Calculated properties

When a neutral vacancy on the palladium sublattice in PdMoP2 (P63/mmc) (32-atom host supercell, chemical potentials taken from the elemental phases) is calculated with SevenNet-0 (machine-learned potential), the E_f is 0.75 eV.